ωB97M-V//ωB97X-D3(BJ) gives the gas-phase dissociative ionization e⁻ + TiCp2Cl → TiCp2⁺ + Cl + 2 e⁻ (remark: not checked against measurements) a minimum energy thermochemically required for the reaction at 0 K of 10.06 eV.